First-principles data

Task: estimate the r2SCAN result for Pd2In in Pnma.
Answer: volume 16.5 Å³ per atom